Simulation summary

Within r2SCAN + dilute-defect thermodynamics, Ti on Si's site in Ti5Si3 [P63/mcm] (remark: not checked against measurements) is found to have an effective formation energy at low temperature (stoichiometric crystal) of 1.61 eV.